Calculated properties

| Formula | Space group | Theory | Result |
|---|---|---|---|
| antifluorite Rb2Te | #225 | PBE0 | calculated smallest direct gap 3.648 eV |
| gamma-MoC | #187 | PET-OMAD-S (machine-learned potential) | bulk modulus 324 GPa |